Calculations on substitutional Ga on the Sn site adjacent to an interstitial H atom in rutile SnO$_{2}$ [P4$_{2}$/mnm, #136] (charge +1, spin 1/2, about C1 symmetry, nucleus: Sn with 6 O at 2.02 to 2.18 Å, 2.18 Å from the atom with the most spin) with r2SCAN on HSE06 geometries (remark: the isotropic part lacks core polarization) yield a Fermi contact term of the ¹¹⁹Sn hyperfine interaction of 126 MHz and an anisotropic part (A∥ − a)/2 of the ¹¹⁹Sn hyperfine interaction of 5.58 MHz.